Computed values

1. B3InO6 in Ibam: DFT-r2SCAN formation energy from the elements -2.3 eV atom⁻¹
2. GaLiMg2Se4 in Pmn2_1: r2SCAN+rVV10 formation energy from the elements -1.2 eV atom⁻¹
3. alpha-AlCaF5: r2SCAN+rVV10 formation energy from the elements -4.1 eV atom⁻¹
4. arsenopyrite-type RuSbTe in P21/c: DFT-r2SCAN formation energy from the elements -0.4 eV atom⁻¹
5. ordered AlTe0.5Se0.5 in R3m: r2SCAN+rVV10 formation energy from the elements -0.6 eV atom⁻¹
6. P4Rb2SiZn3 in C222: r2SCAN+rVV10 formation energy from the elements -0.5 eV atom⁻¹
7. As3Sr2Zn2 in C2/m: DFT-r2SCAN formation energy from the elements -1.0 eV atom⁻¹
8. Ho2O2S in P-3m1: r2SCAN+rVV10 formation energy from the elements -3.6 eV atom⁻¹
9. FK2S2V in P2/m: DFT-r2SCAN formation energy from the elements -1.8 eV atom⁻¹
10. MnFeAl in P63/mmc: DFT-r2SCAN formation energy from the elements -0.2 eV atom⁻¹
11. O12P3Ti2V in Cmcm: r2SCAN+U formation energy from the elements -2.8 eV atom⁻¹
12. Cu2HfNa2S4 in C2/m: DFT-HSE06 formation energy from the elements -1.2 eV atom⁻¹
13. ordered Mg0.25Zn0.75S in P3m1: DFT-r2SCAN formation energy from the elements -1.1 eV atom⁻¹
14. Bi3CaO6 in R-3: r2SCAN+rVV10 formation energy from the elements -1.6 eV atom⁻¹
15. Ge2Sc in Cmcm, no spin: DFT-r2SCAN formation energy from the elements -0.6 eV atom⁻¹
16. Al3LaMg in I-4m2: DFT-r2SCAN formation energy from the elements -0.4 eV atom⁻¹
17. AlSr2Zn in R3m: r2SCAN+rVV10 formation energy from the elements -0.2 eV atom⁻¹
18. CsCuO in Cmcm: r2SCAN+U formation energy from the elements -1.1 eV atom⁻¹
19. Ba(BrO3)2 in Fdd2: r2SCANh formation energy from the elements -0.7 eV atom⁻¹; vs expt.: Ba(BrO3)2 (phase not stated): formation enthalpy = -171.65 kcal/mol (298 K)
20. Bi2MgO6Sn in P2_1/c: DFT-r2SCAN formation energy from the elements -1.8 eV atom⁻¹
21. rock-salt MnO in Fm-3m: DFT-r2SCAN formation energy from the elements -1.9 eV atom⁻¹; vs expt.: formation enthalpy = -92 kcal/mol, or -1.99 eV/atom (manganosite, 298 K)
22. AlO3Sc perovskite: r2SCAN+rVV10 formation energy from the elements -3.7 eV atom⁻¹
23. Al2O6W in P4_2/mnm: DFT-HSE06 formation energy from the elements -2.7 eV atom⁻¹
24. AsBiO4 in I4_1/a: DFT-HSE06 formation energy from the elements -1.3 eV atom⁻¹; vs expt.: AsBiO4 (phase not stated): formation enthalpy = -1.3736 eV/atom (298.15 K)
25. Ge2Rh2Sr in I4/mmm: DFT-r2SCAN formation energy from the elements -0.9 eV atom⁻¹
26. LuN2Sc in R-3m: DFT-r2SCAN formation energy from the elements -2.1 eV atom⁻¹
27. BaNb8O14 in Pbam: DFT-r2SCAN formation energy from the elements -2.8 eV atom⁻¹
28. GaPt7 in Fm-3m: DFT-r2SCAN formation energy from the elements -0.2 eV atom⁻¹
29. Rh3Te4 in C2/m: r2SCAN+rVV10 formation energy from the elements -0.4 eV atom⁻¹
30. Ba4Bi3O12Pb in P-1: DFT-r2SCAN formation energy from the elements -2.0 eV atom⁻¹
31. BiHfNi in F-43m: DFT-r2SCAN formation energy from the elements -0.2 eV atom⁻¹
32. Au2Ga2Mg in Pmmn: r2SCAN+rVV10 formation energy from the elements -0.3 eV atom⁻¹